6-atom Nb cluster on TiN(111) terminated by a complete O layer at the positions of the next N layer, minimum-energy configuration found, non-reacted with the surface by r2SCAN+rVV10 (remark: this method missed its lab check; a larger cell may hold a lower, longer shape; rests on an intact structure that is metastable against reacting with the surface; an idealized termination) => dissociation energy into adsorbed 3-atom and 3-atom clusters 1.36 eV